Simulation summary

compound; case; theory; remark; result
substitutional hydrogen on an oxygen site (H_O) in amorphous SnO2; mean across sites; HSE06 + transition-state theory with r2SCAN prefactors; "a learned potential made the glass; not checked against measurements; in r2SCAN it would probably ionise first at some sites"; "log10 hopping rate [s⁻¹], easiest (lowest-E_a) H hop among metals, charge +1, 100 °C -7.7; log10 hopping rate [s⁻¹], easiest (lowest-E_a) H hop among metals, charge +1, 250 °C -1.7; log10 hopping rate [s⁻¹], easiest (lowest-E_a) H hop among metals, charge +1, 400 °C 1.7"
H interstitial in amorphous In-Sn-Zn-O (In:Sn:Zn = 1:1:1); mean across sites; HSE06 + transition-state theory with r2SCAN prefactors; "a learned potential made the glass; not checked against measurements; leaves out hops that are too fast for the theory, which lowers the mean"; "common logarithm of the proton jump frequency in s⁻¹ from one O to another over the lowest barrier, charge state +1, at 100 °C 4.2; common logarithm of the proton jump frequency in s⁻¹ from one O to another over the lowest barrier, charge state +1, at 250 °C 6.8; common logarithm of the proton jump frequency in s⁻¹ from one O to another over the lowest barrier, charge state +1, at 400 °C 8.2"
interstitial molecular N2 in amorphous indium gallium oxide (In:Ga = 1:1); averaged over sites lining the voids; DD-PBE0 + transition-state theory with r2SCAN prefactors; "a learned potential made the glass; not checked against measurements; a lower hop is often missed; one hop doesn't show how mobile it is"; "lg of the lowest-barrier N2 hop rate in s⁻¹ at 100 °C and charge 0 -15.6; lg of the lowest-barrier N2 hop rate in s⁻¹ at 250 °C and charge 0 -7.6; lg of the lowest-barrier N2 hop rate in s⁻¹ at 400 °C and charge 0 -3.1"
interstitial O in amorphous InGaZnO4 of low density (5.53 g/cm³); mean over sites; HSE06 + transition-state theory with r2SCAN prefactors; "a learned potential made the glass; not checked against measurements; it may sooner change its charge at some sites; a lower hop is often missed"; "log10 k_hop for the excess oxide ion by its lowest-barrier hop, k in s⁻¹, q = -2, 100 °C -0.6; log10 k_hop for the excess oxide ion by its lowest-barrier hop, k in s⁻¹, q = -2, 250 °C 3.2; log10 k_hop for the excess oxide ion by its lowest-barrier hop, k in s⁻¹, q = -2, 400 °C 5.4"